Computed values

crystal  space group  case  method  result
WTi3Si4  Pmm2  +1% biaxial strain in the (001) plane, other dimensions held  GGA-PBE  D(E) averaged from about 0.2 eV below to about 0.2 eV above EF 0.501 states/eV per atom; strain energy Es 3.186 meV/atom; mean in-plane normal stress in the tension-positive convention 3.749 GPa
CaTa2Pb2  P4/nmm  -  GGA-PBEsol  calculated energy band gap 0.00 eV
CrNi3  R-3m  -3.6% biaxial strain in the (0001) plane, other dimensions held  LDA (VWN)  calculated energy band gap 0.00 eV
Ti2Ta2Co5Ni  P4mm  -2% uniaxial strain along [001]  GGA-PBEsol  D(E) averaged from about 0.2 eV below to about 0.2 eV above EF 1.202 states/eV per atom; degree of spin polarisation around EF -8.63 %; maximum site-projected spin moment 0.628 μB; strain energy Es 1.207 meV/atom; stress along the uniaxial loading direction (positive for tension) 0.971 GPa